Simulation summary

Within DFT-r2SCAN, monoclinic Sr3LaZrNb3O12 (C2/c) is found to have a calculated density of 5.98 g cm⁻³, a formation energy ΔE_cp relative to the most competing phases of 75 meV/atom, a crystal binding energy relative to isolated atoms of 6.60 eV per atom and a density of states at the Fermi level of 0.22 per eV per atom.

Within DFT-r2SCAN, tetragonal W4Ge3 (P4/nmm) is found to have a calculated density of 14.81 g cm⁻³, a formation energy ΔE_cp relative to the most competing phases of 107 meV/atom, a crystal binding energy relative to isolated atoms of 6.11 eV per atom and a density of states at the Fermi level of 0.31 per eV per atom.

Within DFT-r2SCAN, monoclinic LiLa3HfTiO9 (P2_1/c) is found to have an average volume per atom of 12.9 Å^3/atom.

Ba2HfIrO6 (P63/mmc) was studied in DFT-r2SCAN, where its total magnetic moment per atom equals 0.00 μB/atom.

Within r²SCAN+rVV10, monoclinic PdCrSe3 (P2_1/c) is found to have a ΔH_f of -0.49 eV per atom.

monoclinic InAlTe3 (Cc) was studied in r²SCAN+rVV10, where its bulk elastic modulus equals 25 GPa.

Within DFT-r2SCAN, trigonal NbV2C2Se2 (P-3m1) is found to have a shear modulus of elasticity of 45 GPa and a modulus of elasticity of 110 GPa.

Within DFT-r2SCAN, a trigonal Hf3TaFe8(0001) slab (P3m1) is found to have a surface formation energy of 2.67 J/m^2.

Within DFT-r2SCAN, orthorhombic LiInSnP2S (Pca2_1) is found to have an average volume per atom of 24.2 Å^3/atom.

Within r²SCAN+U, perovskite GdTiO3 is found to have a ΔH_f of -3.55 eV per atom.

Within DFT-r2SCAN, cubic ScTiIr2 (Fm-3m) is found to have a maximum magnetic moment on an individual atom of 0.35 μB, a μ_0M of 0.13 T, an absolute DOS spin polarization at E_F of 42 % and an energy of the lowest non-ferromagnetic order relative to the ferromagnetic state of 7 meV per magnetic atom.

monoclinic BaSrY2S5 (C2/m) was studied in DFT-r2SCAN, where its calculated density equals 3.95 g cm⁻³, its formation energy ΔE_cp relative to the most competing phases equals 37 meV/atom and its crystal binding energy relative to isolated atoms equals 5.43 eV per atom.

Within r²SCAN+U, rhombohedral Cs45Ti3O28 (R3) is found to have a calculated density of 4.24 g cm⁻³ and a formation energy ΔE_cp relative to the most competing phases of 94 meV/atom.

Within DFT-r2SCAN, monoclinic Ba6Y2Al4O15 (C2) is found to have a bulk elastic modulus of 104 GPa. Measurements on Ba6Y2Al4O15 (phase not stated) find a bulk modulus of 89.8 GPa (ceramic).

Within DFT-r2SCAN, Ti4MoC2N3 (P63/mmc) is found to have a calculated density of 6.03 g cm⁻³, a formation energy ΔE_cp relative to the most competing phases of 21 meV/atom, a crystal binding energy relative to isolated atoms of 6.80 eV per atom and a density of states at the Fermi level of 0.47 per eV per atom.

Within DFT-r2SCAN, cubic Mn3Ni24Sn5 (Pm-3m) is found to have a maximum magnetic moment on an individual atom of 3.69 μB, a μ_0M of 0.61 T, an absolute DOS spin polarization at E_F of 41 % and an energy of the lowest non-ferromagnetic order relative to the ferromagnetic state of 172 meV per magnetic atom.

Within r²SCAN+rVV10, TaCo2As3 (P63/mmc) is found to have a ΔH_f of -0.32 eV per atom.

Within DFT-r2SCAN, triclinic InRhTiO5 (P1) is found to have a ΔH_f of -2.00 eV per atom.

tetragonal BaFeZnP2 (P4/nmm) (double counting: fixed, kelvin: 600) was studied in PBEsol+DMFT at 600 K with a fixed double counting, paramagnetic, where its DMFT gap in the paramagnetic phase equals 0.0 eV, its DFT+DMFT mass enhancement factor equals 1.70, its Sommerfeld parameter γ per f.u. in dynamical mean-field theory (DMFT) equals 8.6 mJ/(mol K²), its largest long-lived local moment along one axis in paramagnetic DMFT equals 0.60 μB and its largest equal-time local moment ⟨m_z²⟩^(1/2) from dynamical mean-field theory (DMFT) equals 1.92 μB.

Within r²SCAN+rVV10, Mn3S4 (P-1) is found to have a calculated density of 3.88 g cm⁻³, a crystal binding energy relative to isolated atoms of 4.21 eV per atom and a density of states at the Fermi level of 0.058 per eV per atom.

rhombohedral Ni3SiO5 (R-3m) was studied in r²SCAN+U, where its average volume per atom equals 9.4 Å^3/atom.

Within r²SCAN+rVV10, WFeBi2 (P3) is found to have a ΔH_f of 0.09 eV per atom.

orthorhombic NiHfTe4 (Pmn2_1) was studied in r²SCAN+rVV10, where its total magnetic moment per atom equals 0.00 μB/atom.

tetragonal Co3ZnGa3 (I4mm) was studied in DFT-r2SCAN, where its ΔH_f equals -0.11 eV per atom.

Within DFT-r2SCAN, a rhombohedral Ba2Mg(NH2)6(01-12) slab (R-3) is found to have a surface formation energy of 0.19 J/m^2.

Within r²SCAN+U, monoclinic Cu2MnSnO4 (C2/m) is found to have a shear modulus of elasticity of 38 GPa and a modulus of elasticity of 104 GPa.

Within DFT-r2SCAN, trigonal GdIn2O4 (P-3m1) is found to have a calculated density of 7.16 g cm⁻³, a formation energy ΔE_cp relative to the most competing phases of 57 meV/atom, a crystal binding energy relative to isolated atoms of 5.26 eV per atom and a density of states at the Fermi level of 0.04 per eV per atom.

Within r²SCAN+rVV10, Sn2SiO6 (P6322) is found to have a total magnetic moment per atom of 0.00 μB/atom.

a monoclinic SnGeS3(210) slab (P2_1/c) was studied in r²SCAN+rVV10, where its surface formation energy equals 0.21 J/m^2.

Within DFT-r2SCAN, the (010) surface of Zr2Fe2In (Cmmm) is found to have a surface formation energy of 1.52 J/m^2.

Within r²SCAN+rVV10, CrBi3As (Cc) is found to have a maximum magnetic moment on an individual atom of 3.36 μB, a μ_0M of 0.00 T, an absolute DOS spin polarization at E_F of 0.00 % and an energy of the lowest non-ferromagnetic order relative to the ferromagnetic state of -30 meV per magnetic atom.

Within r²SCAN+U, monoclinic CaMg6V5O12 (Cm) is found to have an average volume per atom of 10.0 Å^3/atom.